Simulation summary

| Formula | Space group | Case | Functional | EA [eV] |
|---|---|---|---|---|
| rhombohedral Sr14Al8Ge3 (strontium aluminum germanide) | No. 148 | (01-12)-oriented surface, terminated by 2 Sr, with Al beneath, from the bulk band edges | r2SCAN meta-GGA | 2.62 |
| cubic LaNiSb (lanthanum nickel antimonide) | No. 216 | (100)-oriented surface, terminated by a half-occupied layer of Ni, with LaSb beneath, from the bulk band edges | r2SCAN meta-GGA | 3.07 |